Calculated properties

crystal; system; functional; remark; result
the reaction Ti(CH3)Cl3* → TiCl3* + CH3* on Al-terminated Al3Ti(110) precovered with 10.7 C per nm²; 1.4 nm² cell; r²SCAN+rVV10//rev-vdW-DF2; "the same calculation in rev-vdW-DF2 missed its lab check on clean surfaces' barriers; the surface itself rearranges; the layer rearranges into a lower form than its reference; an adsorbed state may be short-lived; it may split as it lands; the layer has a lower arrangement that the search missed; counts from the reactant's rearranged layer; the top may be too high, as its layer is in a higher form than the reactant's; may include a further rebuilding of the surface"; energy barrier for the surface reaction from the adsorbed initial state 0.66 eV
*AlHF2 → *AlF2 + *H on NiAl(100) (Al-terminated); -; r²SCAN+rVV10//rev-vdW-DF2; the same calculation in rev-vdW-DF2 missed its lab check; "energy barrier for the surface reaction from the adsorbed initial state 0.50 eV; transition-state energy relative to the gas-phase reactant -2.39 eV"